Calculated properties

Crystal & Case & Functional & Remark & Calculated ΔE$_{g}$ on doping (host-like band edges) [eV] \\
\hline
sulfur-doped c-BN (F-43m) (S on 6.25% of N sites, 5.3×10²¹ S atoms per cm³) & periodic dopants in charge state q = 0, undoped lattice parameters from r2SCAN, w/o SOC & LAK on r2SCAN geometries & the same calculation in HSE06 missed its lab check & -0.554 \\
GaSb (space group F-43m) doped with 5.5×10²⁰ cm⁻³ B occupying 3.12% of the Ga sublattice & periodic dopant array, charge state q = 0, cell fixed to the undoped r2SCAN+rVV10 lattice, no SOC & LAK on r2SCAN geometries & the same calculation in HSE06 missed its lab check; other states lie between the host-like edges & -0.079 \\
hexagonal wurtzite-phase CdS, space group P6₃mc (No. 186), with Cl on 6.25% of the S sites (1.2×10^21 cm^-3) & periodic dopant array, charge state q = 0, cell fixed to the undoped r2SCAN+rVV10 lattice, no SOC & DFT (r2SCAN) & the same calculation in HSE06 missed its lab check & -0.104 \\
α-Ga$_{2}$O$_{3}$ (R-3c) containing 2.6×10²¹ cm⁻³ substitutional Ce on Ga sites (6.25% site fraction) & periodic dopants in charge state q = 0, undoped lattice parameters from r2SCAN, w/o SOC & LAK on r2SCAN geometries & the same calculation in HSE06 missed its lab check; dopant states pin the Fermi level, so the carrier count is an estimate & 0.319 \\
In$_{2}$O$_{3}$:Ta (Ia-3, [Ta] = 4.8×10²⁰ cm⁻³, 1.56% of In sites) & ordered array of neutral impurities, 6 nearest-neighbor O, pure host's r2SCAN lattice, local symmetry 2, spin-orbit coupling neglected & TASK on r2SCAN geometries & the same calculation in HSE06 missed its lab check; another form is close in energy, and other methods may prefer it & -0.011 \\
AlP (space group F-43m) doped with 7.6×10²⁰ cm⁻³ Be occupying 3.12% of the Al sublattice & periodic dopants in charge state q = 0, undoped lattice parameters from r2SCAN, w/o SOC & HSE06 on r2SCAN geometries & this method missed its lab check & -0.040 \\
SiGe (space group F-43m) doped with 3.7×10²⁰ cm⁻³ V occupying 1.56% of the Si sublattice & ordered alloy phase, periodic dopants in the neutral charge state, undoped r2SCAN lattice vectors, spin-orbit effects omitted & DFT (r2SCAN) & the same calculation in HSE06 missed its lab check & 0.053 \\
Zn2SnO4 (P4122) with Cl on 3.12% of the O sites (1.5×10²¹ cm⁻³) & periodic array of neutral dopants, site beside 3 Zn and 1 Sn, at the undoped r2SCAN lattice, site symmetry 1, no spin-orbit coupling & LAK on r2SCAN geometries & the same calculation in HSE06 missed its lab check & 0.060 \\
Si$_{3}$Ge (P-4m2) doped with lead to 7.5×10²⁰ cm⁻³ (2.08% of the silicon sites) & ordered alloy, neutral dopant supercell, mm2 site bonded to 2 Si and 2 Ge, cell not relaxed after doping (undoped r2SCAN lattice), no spin-orbit & TASK on r2SCAN geometries & the same calculation in HSE06 missed its lab check; another form is close in energy, and other methods may prefer it & -0.045 \\
InSb (F-43m) with Cd on 3.12% of the In sites (4.5×10²⁰ cm⁻³) & periodic array of neutral dopants, at the undoped r2SCAN+rVV10 lattice, no spin-orbit coupling & HSE06 on r2SCAN geometries & this method missed its lab check & -0.008 \\
GaP (space group F-43m) doped with 7.7×10²⁰ cm⁻³ C occupying 3.12% of the P sublattice & periodic dopants in charge state q = 0, undoped lattice parameters from r2SCAN, w/o SOC & DFT (r2SCAN) & the same calculation in HSE06 missed its lab check & 0.005 \\
F-43m phase of GaSb with Ge-for-Ga substitution at 6.25% of the Ga positions (doping level 1.1×10²¹ cm⁻³) & periodic dopant array, charge state q = 0, cell fixed to the undoped r2SCAN+rVV10 lattice, no SOC & DFT (r2SCAN) & the same calculation in HSE06 missed its lab check & -0.207 \\
InSb (F-43m) with S on 3.12% of the Sb sites (4.5×10²⁰ cm⁻³) & periodic array of neutral dopants, at the undoped r2SCAN+rVV10 lattice, no spin-orbit coupling & TASK on r2SCAN geometries & the same calculation in HSE06 missed its lab check & -0.138 \\
F-43m phase of AlAs with C-for-Al substitution at 6.25% of the Al positions (doping level 1.4×10²¹ cm⁻³) & periodic dopants in charge state q = 0, undoped lattice parameters from r2SCAN, w/o SOC & TASK on r2SCAN geometries & not checked against measurements & -0.115 \\
α-Ga$_{2}$O$_{3}$:Ce (R-3c) with 1.56% of Ga replaced by Ce (6.5 × 10^20 cm^-3) & periodic dopants in charge state q = 0, undoped lattice parameters from r2SCAN, w/o SOC & DFT (r2SCAN) & the same calculation in HSE06 missed its lab check; dopant states pin the Fermi level, so the carrier count is an estimate & 0.083 \\
InGaZnO4 (R3m) with W on 6.25% of the Ga sites (7.7×10²⁰ cm⁻³) & crystal with Ga and Zn in separate layers, periodic array of neutral dopants, at the undoped r2SCAN lattice, site symmetry 3m, no spin-orbit coupling & LAK on r2SCAN geometries & the same calculation in HSE06 missed its lab check; another form is close in energy, and other methods may prefer it & 0.043 \\
GaSb (F-43m) with C on 1.56% of the Sb sites (2.7×10²⁰ cm⁻³) & periodic array of neutral dopants, at the undoped r2SCAN+rVV10 lattice, no spin-orbit coupling & TASK on r2SCAN geometries & the same calculation in HSE06 missed its lab check & -0.119 \\
hexagonal wurtzite CdSe (P6₃mc) containing 2.4×10²⁰ I per cm³ on Se sites, 1.39% of them & periodic dopant array, charge state q = 0, cell fixed to the undoped r2SCAN+rVV10 lattice, no SOC & DFT (r2SCAN) & the same calculation in HSE06 missed its lab check & 0.005 \\
CdTe (space group F-43m) doped with 4.5×10²⁰ cm⁻³ Li occupying 3.12% of the Cd sublattice & periodic dopant array, charge state q = 0, cell fixed to the undoped r2SCAN+rVV10 lattice, no SOC & TASK on r2SCAN geometries & the same calculation in HSE06 missed its lab check & 0.066 \\
nitrogen-doped 2H-WS$_{2}$ (P63/mmc) at a doping level of 3.7×10²⁰ atoms/cm³ (1% S-site substitution) & non-SOC calculation, bulk layered phase, ordered array of charge-neutral dopants, undoped lattice constants from r2SCAN+rVV10 & r2SCAN on r2SCAN+rVV10 geometries & the same calculation in HSE06 missed its lab check & -0.073 \\
F-43m phase of BP with Si-for-P substitution at 6.25% of the P positions (doping level 2.7×10²¹ cm⁻³) & periodic dopants in charge state q = 0, undoped lattice parameters from r2SCAN, w/o SOC & HSE06 on r2SCAN geometries & this method missed its lab check & -0.230 \\